First-principles data

[DFT-r2SCAN] Y₃Rh₂Ge₄ (C2/m): unscreened intraband plasma energy = 2.85 eV, smallest principal value of unscreened ħω_p = 2.07 eV, lowest plasmon energy ħω_pl = 16.07 eV, fraction of incident sunlight absorbed by an opaque specimen = 48 %, visible transmittance T_vis at a film thickness of 10 nm = 27 %, energy width ΔE of the hyperbolic window = 0.00 eV